Simulation summary

We ran DFT-r2SCAN on Cu3 La1 Ni2 (P6/mmm) and found that its ρ_calc is 8.43 g cm⁻³, its signed distance to the hull of all other phases (positive above) is -4 meV per atom, its cohesive energy is 4.36 eV per atom and its density of states at the Fermi level is 0.33 per eV per atom.
When Ga1 Mn1 V6 (R-3m) is calculated with DFT-r2SCAN, the ρ_calc is 6.87 g cm⁻³, the signed distance to the hull of all other phases (positive above) is 65 meV per atom, the cohesive energy is 4.40 eV per atom and the density of states at the Fermi level is 0.81 per eV per atom.
When LuPtP (P-6m2) is calculated with DFT-r2SCAN, the ρ_calc is 12.18 g cm⁻³, the signed distance to the hull of all other phases (positive above) is -30 meV per atom, the cohesive energy is 5.87 eV per atom and the density of states at the Fermi level is 0.32 per eV per atom.
We ran r2SCAN+rVV10 on F2 Li2 Ni1 O1 (I4/mmm) and found that its ρ_calc is 4.17 g cm⁻³, its signed distance to the hull of all other phases (positive above) is 84 meV per atom and its cohesive energy is 4.58 eV per atom.